Compound, Symmetry, Method, Result
Ag2AsO4Rb, I-42m, r2SCAN, ab-plane hole mass 1.2 m_e; effective hole mass along the crystallographic c axis 2.2 m_e
Mo2Se4Te2W, P3m1, r2SCAN+rVV10, ab-plane hole mass 0.58 m_e
CdGaSbSe, R3m, r2SCAN+rVV10, ab-plane hole mass 0.24 m_e; effective hole mass along the crystallographic c axis 1.7 m_e
nickel niobate, P4_2/mnm, r2SCAN+U, ab-plane hole mass 2.0 m_e; effective hole mass along the crystallographic c axis 2.6 m_e